Computed values

crystal, symmetry, method, remark, result
BaF4OV, Fdd2, r2SCAN+U, -, ⟨μ_spin(V)⟩ including induced moments 1 μB
Tl2(OH)Br, P21/m, r2SCAN with spin–orbit coupling, -, SOC-induced valence-band spin splitting 0.00 meV; valence-band spin-splitting constant 0.00 eV Å; conduction band spin-splitting energy 0.00 meV; linear spin-splitting coefficient of the conduction band 0.00 eV Å
CrO6Ta2, P-1, HSE06, -, magnitude of the largest Cr magnetic moment within atomic spheres 3.12 μB
ordered Hf0.5Ti0.5Al3, P4/mmm, r2SCAN, -, unscreened plasma energy of the conduction electrons 6.39 eV; lowest plasmon energy 16.68 eV; αs (opaque sample) 38 %; visible light transmittance of a 10 nm film 27 %; hyperbolic bandwidth 0.00 eV; avg. Im ε_inter for λ from 800 to 2500 nm 28
ordered K0.5Na0.25Li0.25I, Imma, r2SCAN+rVV10, -, average atomic basin volume of potassium from Bader analysis 22.1 Å³; average atomic basin volume of sodium from Bader analysis 10.3 Å³; average atomic basin volume of lithium from Bader analysis 4.7 Å³; average atomic basin volume of iodine from Bader analysis 57.3 Å³
Ni2Si2Y, P4/nmm, r2SCAN, -, interband contribution to ε2 at 0.5 eV 45; interband contribution to ε2 at 0.75 eV 33; interband contribution to ε2 at 1 eV 27; interband contribution to ε2 at 1.25 eV 19; interband contribution to ε2 at 1.5 eV 14; interband contribution to ε2 at 2 eV 12
C5H7N3O2, P-1, r2SCAN, -, "Eg (r2SCAN, no SOC) 4.28 eV"
Ni2PTa, Pnma, r2SCAN, -, average QTAIM charge of Ta 1.46 e; average QTAIM charge of Ni -0.21 e; average QTAIM charge of P -1.04 e
Ag2AlBiS4, Pmn21, r2SCAN, -, electron effective mass mn* (density of states) 0.96 m0; conduction-band effective DOS at 300 K 2.4e+19 cm^-3; splitting between the lowest and second-lowest conduction bands 0.00 eV; hole mass 0.94 m0; valence band DOS mass 1.4 m0; NV (300 K) 4e+19 cm^-3
Ce2N2Ni, I4/mmm, r2SCAN, -, D(EF) 0.64 per eV per atom
ScY3, P63/mmc, r2SCAN, -, volume per atom 31.4 Å³/atom
Ag5KS3, P-62c, HSE06, -, theoretical Eg 1.20 eV
Al2Sn2Y, Cmcm, r2SCAN, -, volume per atom 22.2 Å³/atom
Al2As6Ba5, Pbam, r2SCAN+rVV10, -, energy separation between the two highest valence bands 0.00 eV
Cl2GePm2, R-3m, r2SCAN+rVV10 shifted to the HSE06 gap, 4f levels left out, theoretical excess of the optical onset over the energy gap 0.40 eV; photon energy hν at the 10 per micron onset of direct absorption 0.85 eV
Br6Na2Pu, Pnnm, r2SCAN+rVV10, -, b-axis hole effective mass 1.8 m0; a-axis hole effective mass 9.9 m0; mh* along c 14 m0